{"compound": "4H-SiC", "space_group": "P63mc", "system": "Pt on Si's site, 4H polytype, hexagonal (h) Si site, charge +2, no free-carrier scattering, 1e20 defects/cm³", "method": "PBEsol (partly with r2SCAN force constants) + T-matrix and Boltzmann transport", "remark": "the same calculation in r2SCAN missed its lab check on dopants that give free carriers; the defect's scattering is probably a little low; from a small supercell, whose images affect the defect strongly", "300 K lattice thermal conductivity k⊥c [W m-1 K-1]": 133, "lattice contribution to the thermal conductivity in the c direction at 300 K [W m-1 K-1]": 118}
{"compound": "β-Si3N4", "system": "Er_Si, charge -1, no free-carrier scattering, averaged over directions", "method": "r2SCAN + T-matrix and Boltzmann transport", "remark": "this method missed its lab check on dopants that give free carriers; the defect's scattering is probably a little low; rough, as it's largely extrapolated to long waves; this method makes the pure crystal's conductivity far too high", "lattice thermal conductivity at 300 K for a defect concentration of 1 × 10²¹ cm⁻³ [W m-1 K-1]": 14.0}
{"compound": "zincblende BN", "system": "As_i, charge +3, no free-carrier scattering", "method": "r2SCAN + T-matrix and Boltzmann transport", "remark": "this method missed its lab check on dopants that give free carriers; the defect's scattering is probably a little low", "lattice thermal conductivity at 300 K for a defect concentration of 1 × 10¹⁷ cm⁻³ [W m-1 K-1]": 808, "300 K lattice thermal conductivity at a defect density of 1E18 cm-3 [W m-1 K-1]": 757, "phonon thermal conductivity at 300 K and a defect density of 1 × 10¹⁹ cm⁻³ [W m-1 K-1]": 537, "300 K lattice thermal conductivity at a defect density of 1E20 cm-3 [W m-1 K-1]": 221}
{"compound": "Ga1 In1 O4 Zn1", "space_group": "R3m, rhombohedral", "system": "Ti_Zn, ordered model, charge +2, no free-carrier scattering, 1e20 defects/cm³", "method": "HSE06 (partly with r2SCAN force constants) + T-matrix and Boltzmann transport", "remark": "the same calculation in r2SCAN missed its lab check on dopants that give free carriers; the defect's scattering is probably a little low; the real, disordered material conducts heat much less well", "300 K lattice thermal conductivity k⊥c [W m-1 K-1]": 23.9, "lattice contribution to the thermal conductivity in the c direction at 300 K [W m-1 K-1]": 17.0}
{"compound": "monoclinic HfO2", "space_group": "P21/c, monoclinic", "system": "hafnium vacancies, charge -4, no free-carrier scattering, averaged over directions", "method": "HSE06 (partly with r2SCAN force constants) + T-matrix and Boltzmann transport", "remark": "the same calculation in r2SCAN missed its lab check on dopants that give free carriers; the defect's scattering is probably a little low; the change in the bonds probably reaches beyond the atoms calculated; the host's anharmonic force constants fit less well than usual; a lower structure may have been missed; this charge state may not be the stable one", "lattice thermal conductivity at 300 K for a defect concentration of 1 × 10¹⁷ cm⁻³ [W m-1 K-1]": 13.0, "300 K lattice thermal conductivity at a defect density of 1E18 cm-3 [W m-1 K-1]": 13.0, "phonon thermal conductivity at 300 K and a defect density of 1 × 10¹⁹ cm⁻³ [W m-1 K-1]": 12.2, "300 K lattice thermal conductivity at a defect density of 1E20 cm-3 [W m-1 K-1]": 8.48, "lattice thermal conductivity at 300 K for a defect concentration of 1 × 10²¹ cm⁻³ [W m-1 K-1]": 3.68}
{"compound": "w-AlN", "system": "Ta_Al, charge +2, no free-carrier scattering, 1e20 defects/cm³, averaged over directions", "method": "HSE06 (partly with r2SCAN force constants) + T-matrix and Boltzmann transport", "remark": "the same calculation in r2SCAN missed its lab check on dopants that give free carriers; the defect's scattering is probably a little low", "κL (300 K, defect IFC perturbation only) [W m-1 K-1]": 234}
{"compound": "alpha-Al2O3", "space_group": "R-3c, rhombohedral", "system": "Pt_Al, charge +1, no free-carrier scattering, 1e20 defects/cm³, averaged over directions", "method": "HSE06 (partly with r2SCAN force constants) + T-matrix and Boltzmann transport", "remark": "the same calculation in r2SCAN missed its lab check on dopants that give free carriers", "phonon thermal conductivity at 300 K with the defect's mass mismatch but unchanged force constants [W m-1 K-1]": 26.4}
{"compound": "zincblende InP", "system": "B_P, charge -2, no free-carrier scattering, 1e20 defects/cm³", "method": "HSE06 (partly with r2SCAN force constants) + T-matrix and Boltzmann transport", "remark": "the same calculation in r2SCAN missed its lab check on dopants that give free carriers; the defect's scattering is probably a little low", "LTC at 300 K with a 20 nm boundary MFP [W m-1 K-1]": 4.12, "LTC at 300 K with a 100 nm boundary MFP [W m-1 K-1]": 10.2, "LTC at 300 K with a 1000 nm boundary MFP [W m-1 K-1]": 24.5}